## rutile SnO₂, Y_Sn, charge +1, spin 1, about C2v symmetry, nucleus: Sn with 6 O at 2.06 to 2.07 Å, 3.7 Å from the atom with the most spin, mean of 2 alike
PBEsol on HSE06 geometries results
remark: not a gapped ground state in this method; the isotropic part lacks core polarization
isotropic ¹¹⁹Sn hyperfine coupling a: 16.9 MHz
axial ¹¹⁹Sn hyperfine coupling b (A∥ = a + 2b): -0.20 MHz

## monoclinic HfO₂, Sn_Hf–Sn_Hf complex, charge -1, spin 1/2, about C1 symmetry, nucleus: Sn with 6 O at 2.06 to 2.43 Å, part of the defect and with the most spin
hybrid DFT (HSE06) results
remark: this charge is never the stable one; the isotropic part lacks core polarization
isotropic ¹¹⁹Sn hyperfine coupling a: -24936 MHz
axial ¹¹⁹Sn hyperfine coupling b (A∥ = a + 2b): -78.3 MHz